First-principles data

| formula | symmetry | system | method | remark | total magnetic moment per cell [μ_B] | maximum local spin moment [μ_B] |
|---|---|---|---|---|---|---|
| Cs₂RuCl₆ | Fm3̄m, #225 | Rb_Cs, substituted fraction x = 1/8 | PBEsol | - | 8 | 1.305 |
| Mg₃BN₃ | P4/mmm, #123 | Sn_B, substituted fraction x = 1/4 | optB86b-vdW+U | doubtful | 0.161 | 0.049 |
| quartz (SiO₂) | P3₂21, #154 | Sb_Si, 11.1% Sb substitution | PBEsol | - | 1 | 0.215 |
| In₇P₆Sb | R3m, #160 | neutral Va_P (site 2 of 6), supercell of 42 atoms | r²SCAN | doubtful: the moment doesn't fit the electron count, so bands are partly filled on this k-mesh | 0.625 | 0.063 |
| FeCl3 | P1 | Te substituting for Cl (site 3 of 6), 1 in 24 | rVV10 | - | 1 | 3.583 |
| Cu2CdSnTe4 | I-42m | Mo substituting for Cd, 1 in 4 | PBEsol | doubtful: the moment doesn't fit the electron count, so bands are partly filled on this k-mesh | 1.315 | 0.804 |
| MgCd2Zn3Te6 | Pmm2 | neutral Zn vacancy (site 3 of 3), 24-atom cell | r²SCAN+D4 | doubtful | 0.303 | 0.078 |
| SrSiO3 | P-1 | Fe substituting for Si (site 3 of 3), 1 in 6 | r²SCAN+rVV10 | - | 4 | 2.974 |
| CaCdPH | P63mc | neutral H vacancy, 32-atom cell | PBEsol | doubtful: the moment doesn't fit the electron count, so bands are partly filled on this k-mesh | 0.889 | 0.092 |
| RaSr₂F₆ | I4/mmm, #139 | neutral Va_Ra, supercell of 36 atoms | rMS-RPBEl | - | 2 | 0.168 |
| Sr₂ScO₃Cl | P4/nmm, #129 | neutral Cuᵢ, supercell of 28 atoms | TASK | - | 0.986 | 0.269 |
| Te₂SeO₇ | - | vanadium-for-Te substitution in a sheet, substituted fraction x = 1/8 | PBEsol | - | 1 | 0.698 |